Computed values

With LAK, we obtain for ordered GeS0.5Te0.5 (Amm2, no. 38) a computed direct gap Eg,dir of 0.434 eV.

With HSE06 hybrid DFT, we obtain for Sr2ZnO2Cl2 (C2/m) a computed direct gap Eg,dir of 5.547 eV.